When a shorted capacitor of polar (Pca21) Hf0.5Zr0.5O2 (001) on Ti-ended TiN(111) and under Ir(111) (8 cation planes thick, ordered alloy, rock-salt TiN and fcc Ir strained to fit the film, abrupt single-domain model, polarization counted from cubic fluorite) is calculated with LDA on r2SCAN+rVV10 geometries (remark: not checked against measurements; the top electrode is strained by up to 6.9%; such voltages were far off in lab checks, mostly with the wrong sign), the built-in voltage (top electron barrier minus bottom, at zero displacement field) is 1.46 V.
When a Zn atom (neighbours O at 1.93, 1.98 and 2.00 Å; H at 1.62 Å; nearest metal Zn at 2.72 Å; 1.62 Å from the defect) at an O vacancy holding one H (charge -1; as H on metal; the missing O was bonded to 1 Ga and 3 Zn; nearest metals Zn at 1.9 Å, Zn at 2.0 Å, Ga at 2.1 Å, Zn at 2.7 Å and Ga at 2.8 Å) in non-crystalline In–Ga–Zn oxide with [In]:[Ga]:[Zn] = 1:3:6 is calculated with r2SCAN ΔSCF (remark: not checked against measurements; a learned potential made the glass; metals trap two of the electrons, and in HSE06 such forms are almost never as stable as charge +1; without the cell's charged background, about 0.2 eV higher per unit of positive charge), the core-level Zn 2p binding-energy shift (relative to its element's mean in the defect-free film) is 0.10 eV.
When W on Si's site near the interface of pseudomorphic Si0.75Ge0.25 on Si(001) (2.0 Å into Si from interface 1, 4-fold Si-coordinated site) is calculated with HSE06 (remark: one site in one model), the transition level above valence band of Si0.75Ge0.25 (0/-1) is 0.79 eV, the transition level below conduction band of Si0.75Ge0.25 (0/-1) is 0.12 eV, the transition level above valence band of Si (0/-1) is 1.06 eV and the transition level below conduction band of Si (0/-1) is 0.07 eV.
When Ru on Ti's site in tetragonal SrTiO3 (space group I4/mcm) (charge +2, spin 1, about C1 symmetry, nucleus: O with 1 Ru at 1.88 Å, 1 Ti at 2.12 Å and 2 Sr at 2.70 to 2.73 Å, 1.88 Å from the atom with the most spin) is calculated with DD-PBE0 on HSE06 geometries (remark: some of the distortion may be the host's own), the isotropic ¹⁷O hyperfine coupling a is -2.83 MHz, the axial ¹⁷O hyperfine coupling b (A∥ = a + 2b) is -9.14 MHz, the quadrupole coupling eQVzz/h of ¹⁷O is -3.07 MHz and the net spin on the atom (in its Voronoi cell) is 0.094 electrons.